Computed values

gaseous TiI, name: titanium monoiodide
functional: ωB97M-V//ωB97X-D3(BJ)
weight of Ti-centered 4s orbitals in the vertical-ionization hole orbital: 66 %
weight of Ti-centered 3d orbitals in the vertical-ionization hole orbital: 29 %
portion of the vertically ionised orbital falling outside the shells occupied in the free atoms: 5 %
r.m.s. radius of the orbital that loses an electron on vertical ionisation: 1.8 angstrom

gaseous TiCl, name: titanium monochloride
functional: ωB97M-V//ωB97X-D3(BJ)
weight of Ti-centered 4s orbitals in the vertical-ionization hole orbital: 74 %
weight of Ti-centered 3d orbitals in the vertical-ionization hole orbital: 20 %
portion of the vertically ionised orbital falling outside the shells occupied in the free atoms: 6 %
r.m.s. radius of the orbital that loses an electron on vertical ionisation: 1.9 angstrom

gaseous Ti(OH), name: hydroxotitanium
functional: ωB97M-V//ωB97X-D3(BJ)
remark: a ground state's spin is unsure
weight of Ti-centered 4s orbitals in the vertical-ionization hole orbital: 79 %
weight of Ti-centered 3d orbitals in the vertical-ionization hole orbital: 12 %
portion of the vertically ionised orbital falling outside the shells occupied in the free atoms: 7 %
r.m.s. radius of the orbital that loses an electron on vertical ionisation: 1.9 angstrom

gaseous Ti(OMe)2, name: dimethoxotitanium
functional: ωB97M-V//ωB97X-D3(BJ)
weight of Ti-centered 4s orbitals in the vertical-ionization hole orbital: 52 %
weight of Ti-centered 3d orbitals in the vertical-ionization hole orbital: 45 %
r.m.s. radius of the orbital that loses an electron on vertical ionisation: 1.6 angstrom

gaseous Ti(NH2), name: amidotitanium
functional: ωB97M-V//ωB97X-D3(BJ)
weight of Ti-centered 4s orbitals in the vertical-ionization hole orbital: 82 %
weight of Ti-centered 3d orbitals in the vertical-ionization hole orbital: 10 %
portion of the vertically ionised orbital falling outside the shells occupied in the free atoms: 7 %
r.m.s. radius of the orbital that loses an electron on vertical ionisation: 2.0 angstrom